Compound; Symmetry; System; Functional; Remark; Result
monoclinic hafnium oxide; P2_1/c, No. 14; Ni_Hf center, lowest-energy configuration for each charge state; r²SCAN; "the spin is unsure; the supercell may bias an open shell's anisotropy; not checked against measurements"; "slope of the formation energy with tensile biaxial strain in the (001) plane (charge -1, Fermi level at the valence band top) 72 meV/%; slope of the formation energy with tensile strain under uniaxial stress along [100] (charge -1, Fermi level at the valence band top) -27 meV/%"
ordered Hf0.5Zr0.5O2; Pc, No. 7; V_O–H_i pair, chemically ordered alloy, most stable configuration at every charge state; DD-r2SCAN; "the supercell may bias an open shell's anisotropy; not checked against measurements"; "slope of the formation energy with tensile biaxial strain in the (001) plane (charge -2, Fermi level at the valence band top) 71 meV/%; slope of the formation energy with tensile strain under uniaxial stress along [100] (charge -2, Fermi level at the valence band top) 53 meV/%"